Simulation summary

Within r2SCAN meta-GGA, an O atom (bonded to 1 In, 1 Ga and 1 Zn at 1.82 to 2.08 Å) in a-InGaZnO4 at a low density of 5.24 g/cm³ (defect-free, melt-quenched sample 7) (remark: such values missed their lab check; a learned potential made the glass) is found to have a quadrupole coupling C_Q of ¹⁷O of 4.33 MHz and a field-gradient asymmetry η of 0.22.